Ti-site co-substituted α-PbO$_{2}$-type TiO$_{2}$ (2 La + 1 W, 8-f.u. cell), most stable configuration found, fully relaxed cell, C2 symmetry
functional: HSE06 on r2SCAN+rVV10 geometries
remark: not checked against measurements; the α-PbO2-type cell is partly reconstructed; the α-PbO2-type cell's phonons weren't tested
computed band gap: 4.11 eV

P21/c ZrO$_{2}$ with 18.8% of the cations replaced by Nd, charge-balanced by O vacancies at 4.69% site concentration, no applied stress, one SQS realization with cell contents Zr$_{26}$Nd$_{6}$O$_{61}$
functional: hybrid DFT (HSE06)
remark: not checked against measurements; 4f levels left out
computed band gap (counting any defect levels): 5.37 eV

wurtzite Al$_{0.67}$Sc$_{0.33}$N with 4.17% Ca on the cation sublattice and 4.17% O on the anion sublattice, no applied stress, one SQS realization with cell contents Al$_{30}$Sc$_{16}$Ca$_{2}$N$_{46}$O$_{2}$
functional: r2SCAN+rVV10
remark: the same calculation in HSE06 missed its lab check
computed band gap (counting any defect levels): 3.17 eV

Sc,F-codoped monoclinic HfO$_{2}$ (P21/c) with Sc on 12.5% of cation sites and F on 6.25% of anion sites, no applied stress, one SQS realization with cell contents Hf$_{28}$Sc$_{4}$O$_{60}$F$_{4}$
functional: r2SCAN+rVV10
remark: not checked against measurements
computed band gap (counting any defect levels): 4.64 eV

180° domain boundary on (31$\bar{4}$0) in wurtzite GaP, array of kinks spaced 3.5 cells apart on an IDB*, wall moves as the kinks move
functional: r2SCAN+rVV10
remark: not checked against measurements; small changes of the gap are unreliable
computed band gap (of a single domain, on the supercell's k-mesh): 1.73 eV
computed band gap (with the walls, on the supercell's k-mesh): 1.74 eV
valence-band edge shift with respect to the single domain: -0.03 eV
ΔE$_{CBM}$ (vs. single domain): -0.02 eV

bilayer of α-In2Se3-type Ga2S3 (fourfold side down) in AbBcA CaAbC stacking, atomic planes listed from the bottom, A/B/C for anions and a/b/c for cations
functional: HSE06 on r2SCAN+rVV10 geometries
remark: not checked against measurements
computed band gap: 1.09 eV

Y-Nb co-doped m-Hf$_{0.5}$Zr$_{0.5}$O$_{2}$ (P21/c), 12.5 cat% Y and 12.5 cat% Nb, no applied stress, one SQS realization with cell contents Hf$_{12}$Zr$_{12}$Y$_{4}$Nb$_{4}$O$_{64}$
functional: hybrid DFT (HSE06)
remark: not checked against measurements
computed band gap (counting any defect levels): 4.48 eV

Zn+Si co-substituted AlN in the zinc blende structure (cation site fractions: Zn 8.33%, Si 8.33%), no applied stress, one SQS realization with cell contents Al$_{40}$Zn$_{4}$Si$_{4}$N$_{48}$
functional: DFT (r2SCAN)
remark: the same calculation in HSE06 missed its lab check
computed band gap (counting any defect levels): 2.73 eV

monoclinic HfF$_{4}$
functional: optB88-vdW//rev-vdW-DF2
remark: has imaginary modes; on a k-mesh that can miss the band edges
computed band gap: 5.47 eV

P21/c HfO$_{2}$ with 6.25% of the cations replaced by Ni, charge-balanced by O vacancies at 3.12% site concentration, no applied stress, one SQS realization with cell contents Hf$_{30}$Ni$_{2}$O$_{62}$
functional: DFT (r2SCAN)
remark: not checked against measurements
computed band gap (counting any defect levels): 2.16 eV

P42/nmc tetragonal ZrO$_{2}$:(Nb,N), Nb on 3.12% of cation sites, N on 1.56% of anion sites, no applied stress, one SQS realization with cell contents Zr$_{31}$NbO$_{63}$N
functional: HSE06 on r2SCAN+rVV10 geometries
remark: not checked against measurements
computed band gap (counting any defect levels): 4.84 eV

wurtzite Al$_{0.75}$Sc$_{0.25}$N doped with 16.7% In on the cation sites, no applied stress, one SQS realization with cell contents Al$_{28}$Sc$_{12}$In$_{8}$N$_{48}$
functional: hybrid DFT (HSE06)
remark: this method missed its lab check
computed band gap (counting any defect levels): 3.97 eV